First-principles data

Within TASK, hydrogen at an interstitial site near the junction of orthorhombic-phase HfO<sub>2</sub>(100) and amorphous SiO<sub>2</sub> (depth 6.1 Å in o-HfO<sub>2</sub> (from interface 2), 1 O neighbours at q = +1, 2 Hf neighbours at q = -1) (remark: one site in one model; the H stays a proton, with its electrons on the stack's own atoms; its depth differs with its charge; the same calculation in HSE06 missed its lab check) is found to have an effective correlation energy U for defect charge q = 0 of -3.44 eV.